First-principles data

formula, system, theory, remark, "core-level C 1s binding energy (from the vacuum level of the adsorbate-free surface, calibrated to one measured line) [eV]"
α-cristobalite SiO2(101) with 4.9 Q³ silanols/nm², "C atom (in C3MnO3; bonded to O and Mn; one of 3 alike) of the adsorbed product of the step O-H* + Mn(MeCp)(CO)3 → O-Mn(CO)3* + MeCpH, surface concentration Γ = 0.61 nm⁻²", PBEsol ΔSCF on r2SCAN+rVV10 geometries, "its lab check passed, but had no case like this; the product may have lower forms; less sure, as electrons probably drifted into a level that the hole pulls down", 292.67